Calculations on the band of the C-H stretch of CH bonded to two C and Ir (mixed with the antisymmetric C-H stretch of CH2 bonded to two C; 5 modes per cell) at the reacting site after the step O-H* + Ir(EtCp)(cod) → O-Ir(cod)* + EtCpH (cod = 1,5-cyclooctadiene) on α-cristobalite SiO2(101) with 4.9 single silanols per nm² (1.6 nm² cell) with r2SCAN+rVV10 (remark: such values missed their lab check in r2SCAN+rVV10; the product may have lower forms) yield a lowest harmonic frequency in the band of 3025 cm^-1, a harmonic wavenumber of the highest mode in the band of 3085 cm^-1, a harmonic vibrational frequency for an electric field normal to the surface of 3072 cm^-1 and a harmonic wavenumber for an electric field parallel to the surface of 3056 cm^-1.